First-principles data

| Formula | Symmetry | System | Method | Typical spacing from one titanium atom to the closest other titanium atom [Å] | Typical nearest-neighbor distance from Ti to Rh [Å] | Typical spacing from one rhodium atom to the closest other rhodium atom [Å] |
|---|---|---|---|---|---|---|
| cubic Rh (rhodium metal) | No. 225 | random substitution of rhodium by titanium, 2.9 defects per 100 lattice sites | DFT-PBEsol | 4.17 | 2.63 | 2.66 |